1. delafossite platinum cobaltate: r2SCAN+U root-mean-square displacement of Co along one axis at 298 K 0.047 Å, root-mean-square displacement of Pt along one axis at 298 K 0.052 Å, root-mean-square displacement of O along one axis at 298 K 0.057 Å
2. rhombohedral CaIn₂SnO₆ (calcium indium tin oxide) (R3): DFT (r2SCAN) root-mean-square displacement of Ca along one axis at 298 K 0.077 Å, root-mean-square displacement of In along one axis at 298 K 0.066 Å, root-mean-square displacement of Sn along one axis at 298 K 0.060 Å, root-mean-square displacement of O along one axis at 298 K 0.078 Å
3. monoclinic CsHgAsS₃ (P2₁/c): r2SCAN+rVV10 root-mean-square displacement of Cs along one axis at 298 K 0.174 Å, root-mean-square displacement of Hg along one axis at 298 K 0.163 Å, root-mean-square displacement of As along one axis at 298 K 0.131 Å, root-mean-square displacement of S along one axis at 298 K 0.149 Å
4. Rb2AgBr3 (Pnma): r2SCAN+rVV10 root-mean-square displacement of Rb along one axis at 298 K 0.167 Å, root-mean-square displacement of Ag along one axis at 298 K 0.188 Å, root-mean-square displacement of Br along one axis at 298 K 0.167 Å
5. double perovskite NaLa₂TaO₆: DFT (r2SCAN) root-mean-square displacement of Na along one axis at 298 K 0.092 Å, root-mean-square displacement of La along one axis at 298 K 0.080 Å, root-mean-square displacement of Ta along one axis at 298 K 0.065 Å, root-mean-square displacement of O along one axis at 298 K 0.094 Å
6. A15 V3Au (Pm-3n): DFT (r2SCAN) root-mean-square displacement of V along one axis at 298 K 0.075 Å, root-mean-square displacement of Au along one axis at 298 K 0.068 Å
7. hexagonal YN (yttrium nitride) (P6₃/mmc): DFT (r2SCAN) root-mean-square displacement of Y along one axis at 298 K 0.065 Å, root-mean-square displacement of N along one axis at 298 K 0.077 Å
8. tetragonal AgB₂O₄ (I-42d): DFT (r2SCAN) root-mean-square displacement of Ag along one axis at 298 K 0.072 Å, root-mean-square displacement of B along one axis at 298 K 0.062 Å, root-mean-square displacement of O along one axis at 298 K 0.068 Å
9. orthorhombic Co₂O₃ (cobalt(III) oxide) (Pbca): r2SCAN+U root-mean-square displacement of Co along one axis at 298 K 0.044 Å, root-mean-square displacement of O along one axis at 298 K 0.054 Å
10. cubic Zn₃N₂ (zinc nitride) (Ia-3): DFT (r2SCAN) root-mean-square displacement of Zn along one axis at 298 K 0.088 Å, root-mean-square displacement of N along one axis at 298 K 0.077 Å
11. monoclinic Mg₅CdO₆ (magnesium cadmium oxide) (C2/m): DFT (r2SCAN) root-mean-square displacement of Mg along one axis at 298 K 0.068 Å, root-mean-square displacement of Cd along one axis at 298 K 0.062 Å, root-mean-square displacement of O along one axis at 298 K 0.068 Å
12. tetragonal Cd₂OS (I-42d): DFT (r2SCAN) root-mean-square displacement of Cd along one axis at 298 K 0.125 Å, root-mean-square displacement of O along one axis at 298 K 0.110 Å, root-mean-square displacement of S along one axis at 298 K 0.120 Å
13. Hf3Pd4Bi2Sb2 (I-42m): DFT (r2SCAN) root-mean-square displacement of Hf along one axis at 298 K 0.073 Å, root-mean-square displacement of Pd along one axis at 298 K 0.079 Å, root-mean-square displacement of Bi along one axis at 298 K 0.081 Å, root-mean-square displacement of Sb along one axis at 298 K 0.077 Å
14. monoclinic La₂MgSnO₆ (lanthanum magnesium tin oxide) (P2₁/c): DFT (r2SCAN) root-mean-square displacement of La along one axis at 298 K 0.072 Å, root-mean-square displacement of Mg along one axis at 298 K 0.069 Å, root-mean-square displacement of Sn along one axis at 298 K 0.056 Å, root-mean-square displacement of O along one axis at 298 K 0.083 Å
15. CsCl-type RhIn: DFT (r2SCAN) root-mean-square displacement of Rh along one axis at 298 K 0.077 Å, root-mean-square displacement of In along one axis at 298 K 0.070 Å
16. tetragonal MnGa₂Se₄ (manganese gallium selenide) (I-42m): DFT (r2SCAN) root-mean-square displacement of Mn along one axis at 298 K 0.118 Å, root-mean-square displacement of Ga along one axis at 298 K 0.106 Å, root-mean-square displacement of Se along one axis at 298 K 0.106 Å